First-principles data

formula  case  theory  remark  result
an isolated pair of neutral Co and Sb atoms  lowest electronic state found, positive if the Sb end is positive  scalar-relativistic r²SCAN  -  dipole moment (0.7 Å apart) 0.26 D; dipole moment (0.8 Å apart) -0.82 D; dipole moment (0.9 Å apart) -2.81 D; dipole moment (1 Å apart) -0.94 D; dipole moment (1.1 Å apart) -0.53 D; dipole moment (1.2 Å apart) -0.45 D
gaseous BI  -  PBE0-D3(BJ)  -  dipole moment 1.39 D; HOMO energy -7.21 eV; theoretical HOMO-LUMO gap 4.84 eV; zero-point energy 3.5 kJ/mol; standard entropy at 298 K 233 J/(mol K); harmonic wavenumber of the strongest infrared band 586 cm-1
gaseous BiCl3  name: bismuth trichloride  ωB97M-V without VV10//ωB97X-D3(BJ)  -  dipole moment 3.83 D
gaseous NiCl2(PMe3)2  -  PBE0-D3(BJ)  a ground state's spin is unsure  dipole moment 0.01 D; HOMO energy -6.33 eV; theoretical HOMO-LUMO gap 5.07 eV; zero-point energy 611.5 kJ/mol; standard entropy at 298 K 575 J/(mol K); harmonic wavenumber of the strongest infrared band 966 cm-1
isolated neutral Sb–Tl diatomic system  lowest state found, a positive value means Tl is the positive end of the dipole  scalar-relativistic r²SCAN  -  dipole moment (1.5 Å apart) 0.98 D; dipole moment (1.6 Å apart) 1.20 D; dipole moment (1.8 Å apart) 1.58 D; dipole moment (2 Å apart) 1.94 D; dipole moment (2.2 Å apart) 1.02 D; dipole moment (2.4 Å apart) 1.56 D
gaseous CpH  -  ωB97X-D3(BJ)  -  dipole moment 0.49 D
gaseous Pt(PF3)4  name: tetrakis(trifluorophosphine)platinum  ωB97M-V without VV10//ωB97X-D3(BJ)  -  dipole moment 0.01 D
gaseous Al(Me-amd)Cl2  Me-amd: N,N'-dimethylacetamidinate  ωB97X-D3(BJ)  -  dipole moment 6.82 D